Simulation summary

one N2 molecule on free-standing monolayer 1H-MoS2 with a hole of one ring (three Mo and three S columns) (chemisorbed) was studied in HSE06-D3(BJ) on r2SCAN+rVV10 geometries (remark: one such state, which may not be the lowest), where its μ_anti,max (PAW sphere) equals 0.81 μ_B, its μ_max (PAW sphere) equals 0.81 μ_B and its calculated occupied–unoccupied gap at the Brillouin-zone centre (72-atom periodic sheet) equals 0.93 eV.

Within HSE06, an interstitial nitrogen atom in rhombohedral bismuth(III) telluride (atoms exchanged with reservoirs of the pure elements) (remark: a lower state may be missing; not checked against measurements) is found to have a formation energy (E_F = E_g/2) of 2.92 eV, an equilibrium charge state for a mid-gap Fermi level of -1 e, a charge-state 0 formation energy (E_F at the VB maximum) of 3.25 eV and a charge-state -1 formation energy (E_F at the VB maximum) of 3.35 eV.

Within PBEsol (partly with r2SCAN force constants) + T-matrix, calcium at the silicon position in β-silicon nitride (net charge -2 e) (remark: not checked against measurements; the defect's scattering is probably a little low; a charged defect's resonance can depend on the cell's size; this method makes the pure crystal's conductivity far too high) is found to have a frequency of the lowest phonon-scattering resonance, sharp or broad, determined from scattering phase shifts of 3.1 THz.

Within HISS, osmium at the aluminum position in aluminum nitride (AlN) (total magnetization (μB): 3 for q = -2, 2 for q = -3) (remark: such values missed their lab check) is found to have an E_rel (q = -2, from the q = -3 geometry) of 1.00 eV, a S_HR in charge state -2, from the geometry of charge state -3 of 43, an effective phonon energy ħΩ in charge state -2, along the -2/-3 configuration coordinate of 19 meV, an E_rel (q = -3, from the q = -2 geometry) of 1.03 eV, a S_HR in charge state -3, from the geometry of charge state -2 of 37 and an effective phonon energy ħΩ in charge state -3, along the -2/-3 configuration coordinate of 23 meV.

Within r2SCAN+rVV10, a free-standing (101) film of 8 cation layers cut from polar orthorhombic (Pca21) ZrO2 (polar axis c, with 1 HF taken up on each face per 37 Å² cell) (remark: not checked against measurements; it may have no barrier to the lower form; only metastable) is found to have a cation layer 7–8 spacing change vs. bulk (layer 1 at the positive polar face) of -7.6 %.

The zirconium–zirconium complex (Zr_Hf–Zr_Hf) in hafnia (HfO₂) in Pca2₁, #29 (charge -1, spin 1/2, about C1 symmetry, nucleus: Hf with 7 O at 2.05 to 2.21 Å, 3.4 Å from the atom with the most spin) was studied in DD-PBE0 on HSE06 geometries (remark: the electron may be partly the host's own), where its spin density integrated over the atom's Voronoi cell equals 0.029 electrons.

an Al vacancy near the Si₃N₄/polar-Al₀.₂₅Ga₀.₇₅N interfaces (1.4 Å deep in Al₀.₂₅Ga₀.₇₅N from interface 2, the N-polar (0001̄) face of Al₀.₂₅Ga₀.₇₅N in contact with Si₃N₄, 4-fold N coordinated) was studied in TASK (remark: one site in one model; a metastable level in HSE06; includes a wider rearrangement of the stack; not converged with the cell's size; the same calculation in HSE06 missed its lab check), where its +1/-2 CTL relative to the Al₀.₂₅Ga₀.₇₅N VBM equals 1.18 eV.

Within r2SCAN+rVV10, the band of the bend of CH bonded to two C and N (the higher in wavenumber of 2 such; 2 modes per cell) at the reacting site after the step SiH3(NiPr2) → SiH3* + NiPr2* on clean Mo(110) surface (cell area 1.1 nm²) (remark: such values missed their lab check in r2SCAN+rVV10; the product may have lower forms) is found to have a min. harmonic freq. in the band of 1319 cm⁻¹ and a highest harmonic frequency in the band of 1334 cm⁻¹.